Computed values

Task: estimate the r2SCAN meta-GGA result for an O atom (bonded to 3 In; 3.69 Å from the defect) at interstitial H (charge +1; as a hydroxyl; nearest metals Zn at 2.4 Å, Zn at 2.5 Å, Zn at 2.6 Å, Ga at 2.9 Å and Zn at 3.2 Å) in amorphous indium gallium zinc oxide with an atomic ratio of In:Ga:Zn = 2:1:3 (remark: such values missed their lab check; a learned potential made the glass; includes a lasting rearrangement of the glass).
Answer: oxygen-17 quadrupolar coupling C_Q 3.92 MHz and EFG tensor asymmetry 0.34

Task: estimate the HSE06 on r2SCAN geometries result for an O atom (bonded to 1 In, 1 Ga and 1 Zn; 3.37 Å from the defect) at an O vacancy holding one H (charge -1; as H on metal; the missing O was bonded to 1 In, 1 Ga and 1 Zn; nearest metals Ga at 1.5 Å, Zn at 1.7 Å, In at 2.3 Å, Zn at 3.0 Å and Zn at 3.3 Å) in reduced-density amorphous InGaZnO4 (ρ = 5.24 g cm⁻³) (remark: such values missed their lab check; a learned potential made the glass; it may ionize in a larger cell; metals trap two of the electrons, and in HSE06 such forms are almost never as stable as charge +1).
Answer: oxygen-17 quadrupolar coupling C_Q 5.04 MHz